Computed values

Task: estimate the SG4 result for the (11-20) surface of Hf2ZnC in R-3m (6.5 Å film) (remark: doubtful: it includes the strain energy of another functional's geometry).
Answer: specific surface energy 2.54 J/m^2

Task: estimate the DFT (r2SCAN) result for Se at the Ta position in M-type TaGdO4 (1 in 4) (remark: doubtful: it includes the strain energy of another functional's geometry).
Answer: substitutional energy 9.44 eV

Task: estimate the DFT-PBEsol result for Zn2Ag3La in #194.
Answer: density of states N(E) averaged over approximately EF ± 0.4 eV 0.479 states/eV per atom, shear modulus (VRH average) 21.12 GPa, modulus of elasticity (Hill average) 58.23 GPa, C11 127.5 GPa, C12 85.35 GPa and C13 57.44 GPa

Task: estimate the DFT-PBEsol result for a neutral Zn antisite on the Ti site in Zn3Ir2Ti3 in #189 (24-atom cell).
Answer: density of states N(E) averaged over approximately EF ± 0.4 eV 0.615 states/eV per atom